## Cs4ZnSbCl3 (space group P3m1)
HSE06 results
computed min. direct gap: 1.23 eV